| crystal | symmetry | case | theory | remark | result |
|---|---|---|---|---|---|
| NbMnCoAl | F-43m | -1% biaxial strain in the (001) plane | PBE | doubtful: it includes the strain energy of another functional's geometry | strain energy 9.339 meV/atom |
| Li4CuCoO4 | P2/m | +1% biaxial strain in the (001) plane | MACE-MPA-0 (machine-learned potential) | - | strain energy 1.255 meV/atom; mean in-plane normal stress in the tension-positive convention 2.075 GPa |
| scandium nitride | #194 | +3.38% shear strain between [0001] and [1-100] | LDA | - | strain energy 6.274 meV/atom; shear stress component 4.611 GPa |
| YScAl2N4 | #10 | -1.5% biaxial strain in the (001) plane, other dimensions held | LDA | - | strain energy 8.888 meV/atom; mean in-plane normal stress in the tension-positive convention -9.239 GPa |
| wurtzite zinc sulfide | - | -3.6% biaxial strain in the (11-20) plane, other dimensions held | PBE+D3 | - | strain energy 30.20 meV/atom; mean in-plane normal stress in the tension-positive convention -7.410 GPa |
| wurtzite CdS | P63mc | +1% biaxial strain in the (10-10) plane | PBEsol | - | strain energy 1.022 meV/atom; mean in-plane normal stress in the tension-positive convention 0.809 GPa |
| niobium indium carbide MAX phase | - | +0.75% biaxial strain in the (11-20) plane | CHGNet 0.3.0 (machine-learned potential) | - | strain energy 0.537 meV/atom; mean in-plane normal stress in the tension-positive convention 0.840 GPa |
| WC-type NbN | P-6m2 | -3% biaxial strain in the (0001) plane | PET-MAD-S 1.6 (machine-learned potential) | - | strain energy 36.34 meV/atom; mean in-plane normal stress in the tension-positive convention -18.39 GPa |
| AlGa2P3 | #119 | +3% biaxial strain in the (001) plane, other dimensions held | GFN1-xTB (tight binding) | - | strain energy 17.99 meV/atom; mean in-plane normal stress in the tension-positive convention 4.057 GPa |
| ordered Hf0.75Ti0.25O2 | #10 | -0.5% biaxial strain in the (100) plane | PBE | - | strain energy 0.645 meV/atom; mean in-plane normal stress in the tension-positive convention -1.535 GPa |
| Si4GeC3 | P-43m | -3% biaxial strain in the (110) plane | SevenNet-0 (machine-learned potential) | - | strain energy 17.07 meV/atom; mean in-plane normal stress in the tension-positive convention -7.245 GPa |
| wurtzite indium phosphide | - | +4.5% shear strain between [11-20] and [1-100] | PBE | - | strain energy 5.173 meV/atom; shear stress component 1.391 GPa |
| Cd2Zn3S3Se2 | R3m | +1.5% uniaxial strain along [0001] | MACE-MPA-0+D3(BJ) (machine-learned potential) | - | strain energy 1.492 meV/atom; uniaxial stress (tension positive) 1.395 GPa |
| WTi4C5 | #166 | +1.2% uniaxial strain along [0001] | GFN1-xTB (tight binding) | - | strain energy 1.460 meV/atom; uniaxial stress (tension positive) 3.927 GPa |
| La3AlC | Pm-3m | +1.2% shear strain between [110] and [001] | SevenNet-l3i5 (machine-learned potential) | - | strain energy 0.280 meV/atom; shear stress component 0.265 GPa |
| 2H β-gallium selenide | - | -1.2% biaxial strain in the (0001) plane | CHGNet 0.3.0+D3(BJ) (machine-learned potential) | - | strain energy 1.597 meV/atom; mean in-plane normal stress in the tension-positive convention -0.961 GPa |
| marcasite iron disulfide | #58 | +1.6% uniaxial strain along [001] | PET-OMat-S (machine-learned potential) | - | strain energy 2.791 meV/atom; uniaxial stress (tension positive) 4.281 GPa |
| Fe3Co2O5 | #166 | -1.5% uniaxial strain along [0001], other dimensions held | PET-OMat-S (machine-learned potential) | doubtful: it relaxed to a cell whose proportions differ from the given one's by over 8% | strain energy 1.577 meV/atom; uniaxial stress (tension positive) -3.339 GPa |
| ordered Sn0.5Ge0.5 | #166 | +3% biaxial strain in the (0001) plane | MACE-MPA-0 (machine-learned potential) | - | strain energy 11.52 meV/atom; mean in-plane normal stress in the tension-positive convention 1.935 GPa |
| ordered In0.5Ga0.5S0.25Se0.75 | #156 | -2% biaxial strain in the (0001) plane | PBE+D4 | - | strain energy 6.640 meV/atom; mean in-plane normal stress in the tension-positive convention -2.143 GPa |
| Ba2TiSnO6 | #123 | +1% biaxial strain in the (001) plane, other dimensions held | PBE | - | strain energy 2.614 meV/atom; mean in-plane normal stress in the tension-positive convention 3.262 GPa |
| Hf2TiVN4 | #65 | +1% biaxial strain in the (001) plane | MACE-MPA-0 (machine-learned potential) | - | strain energy 2.965 meV/atom; mean in-plane normal stress in the tension-positive convention 4.407 GPa |
| germanium selenide | - | atomically thin sheet, +2.25% uniaxial strain along a shortest lattice vector, other dimensions held | PBEsol | - | strain energy 3.226 meV/atom; uniaxial membrane stress (negative in compression) 1.204 N/m |
| ordered Ge0.5Si0.5O2 | #65 | +1% uniaxial strain along [010] | PBE | - | strain energy 1.016 meV/atom; uniaxial stress (tension positive) 4.150 GPa |